Computed values

Within DFT-r2SCAN, a neutral Sn vacancy in SnGe5C2 in P1 (32-atom cell, from the pure elements) is found to have a formation energy of 2.8 eV. Within DFT-r2SCAN, Ga at the Sn position in cubic ordered V3Sn0.5Ge0.5 in Pm-3, no. 200 (substituted fraction x = 1/4) is found to have a substitution energy of -0.6 eV. monoclinic PtGeSb in P2_1/c, no. 14 was studied in DFT-r2SCAN, where its lattice constant a equals 6.503 Å, its lattice constant b equals 6.457 Å, its lattice constant c equals 6.550 Å, its density equals 10.48 g/cm³, its mean distance to the nearest neighbour equals 2.556 Å and its β of the conventional cell equals 116.2 °. orthorhombic Ag2HgGeSe2Te2 in Fmm2, no. 42 was studied in DFT-HSE06, where its calculated band gap equals 0.3 eV. Within v2-sregTM, tetragonal Ag2Al(101) surface in P4/nmm, no. 129 (11.1 Å thick layer) is found to have a calculated band gap of 0.0 eV. Zr2TiGa2 in C2/m was studied in DFT-PBEsol, where its density of states within about 0.4 eV of the Fermi level equals 0.942 states/eV per atom. Within DFT-PBEsol, tetragonal CePdSb2 in P4/nmm, no. 129 (remark: doubtful: the average over energy may be far from the value at the Fermi level itself, and can even change the other way) is found to have a density of states within about 0.4 eV of the Fermi level of 1.920 states/eV per atom. Within DFT-PBEsol, RbNaCdTeSe in Ama2 is found to have a density of 4.404 g/cm³, a mean distance to the nearest neighbour of 2.957 Å, a lattice constant a of 6.592 Å, a lattice constant b of 14.71 Å, a lattice constant c of 6.648 Å and a mean distance from Te to its 4 nearest neighbours of 2.979 Å. A sheet of AuSb2S2 in P21/m (2 layers) was studied in DFT (LDA) (remark: doubtful), where its work function equals 5.2 eV. dittmarite-type KH2NiPO5(100) surface (11.0 Å thick layer) was studied in DFT-r2SCAN, where its largest spin moment on one atom equals 1.706 μB. Within DFT-r2SCAN, Ge at the Al position in monoclinic WAlO4 in C2/m, no. 12 (substituted fraction x = 1/6) is found to have a substitution energy of 4.5 eV. A (010) film of TaMoSi (about 12 Å thick ({100} on the underlying tetragonal axes), with V for the outermost Ta) was studied in DFT-HSE06 (remark: doubtful), where its work function equals 3.8 eV. Within DFT-PBEsol, tetragonal Fe3CoNi(110) surface in P4mm, no. 99 (5.2 Å thick layer) is found to have a work function of 4.7 eV. Within DFT-PBEsol, a (10-10) film of Mn3Cu4Ge2 (film thickness ~12 Å, plane indexed on the ordered lattice, Pd replacing the outermost Cu atoms) is found to have a mean distance to the nearest neighbour of 2.465 Å, a height between the outermost atoms of 10.20 Å and a distance from a replaced site to the nearest atom of the rest of the film of 2.479 Å. tetragonal ordered BeSn0.5Si0.5Sb2 in I-4, no. 82 was studied in DFT-HSE06, where its formation energy equals 0.0 eV per atom. Within r²SCAN+rVV10, rhombohedral ordered In0.5Al0.5P0.5Sb0.5 in R3m, no. 160 is found to have a formation energy of -0.3 eV per atom.